Simulation summary

4H-silicon carbide (P63mc), mercury dopant on a silicon site, 4H polytype, charge -1, spin 1/2, on the hexagonal site of Si, about C1 symmetry, nucleus: Si with 4 C at 1.85 to 1.90 Å, 5.01 Å from the atom with the most spin
functional: PBEsol on HSE06 geometries
integrated spin magnetization in the atom's Voronoi volume: 0.017 electrons